compound	space group	case	theory	remark	v$_F$ (Fermi-surface average) [×10⁵ m/s]
NiPdGe	No. 129	r2SCAN-relaxed structure	r²SCAN	-	6.53
CaZnSi	P63/mmc	r2SCAN structure	GGA-PBEsol	-	4.59
Y2MgGe2	P4/mbm	r2SCAN structure	r²SCAN with spin–orbit coupling	-	5.17
AgCdSb	No. 216	r2SCAN-relaxed structure	r²SCAN with spin–orbit coupling	without dispersion, so weakly bound layers or chains may lie too far apart	8.79
MoIr3	P63/mmc	r2SCAN structure	HSE	-	6.50
Pd$_3$As	No. 82	r2SCAN-relaxed structure	GGA-PBEsol	-	3.33
La$_3$TlC	No. 221	r2SCAN-relaxed structure	GGA-PBEsol	-	3.64
Lu$_4$B$_3$C$_4$	No. 2	r²SCAN geometry, a < b < c setting	GGA-PBEsol	-	5.79
Sc$_3$As$_2$	No. 62	crystal structure from r2SCAN, cell edges b, a, c in order of increasing length	r²SCAN	-	2.17
La$_2$InGe$_2$	No. 127	r2SCAN-relaxed structure	r²SCAN	-	4.79
YMgPd	No. 189	r2SCAN-relaxed structure	LAK	-	3.91
Pd$_5$Ga$_3$	No. 55	r2SCAN-relaxed structure, c < a < b	LAK	-	5.15
ScNiP	No. 62	crystal structure from r2SCAN, cell edges b, a, c in order of increasing length	HSE	its Fermi surface is small, so slight doping could change this greatly; this method found a gap on its coarse mesh, which may be false	4.23
Nb$_5$Si$_3$	No. 140	r2SCAN-relaxed structure	r²SCAN	-	4.99
cubic Laves phase SrPd2	Fd-3m	r2SCAN structure	r²SCAN with spin–orbit coupling	-	5.22
LaNi$_2$Si$_2$	No. 139	r2SCAN-relaxed structure	HSE	-	6.79
Li$_7$Pb$_2$	No. 164	r2SCAN-relaxed structure	GGA-PBEsol	-	6.73
Rb$_5$Cd$_2$Tl$_{11}$	No. 38	at the r2SCAN equilibrium geometry, lattice constants ordered a < c < b	r²SCAN	-	6.70
L10 VRh	-	r2SCAN-relaxed structure	LAK	the lattice has imaginary phonons at 295 K in one or more functionals	5.38
cubic NiAs$_2$	-	r2SCAN-relaxed structure	GGA-PBEsol	-	4.31
CaCu5-type SrPt$_5$	-	r2SCAN-relaxed structure	GGA-PBEsol	-	5.66
LuPdSn	No. 189	r2SCAN-relaxed structure	r²SCAN	-	5.61
ZrPtSi	No. 62	crystal structure from r2SCAN, cell edges b, a, c in order of increasing length	GGA-PBEsol	-	3.14
ZrRuSi	P-62m	r2SCAN structure	LAK	-	5.11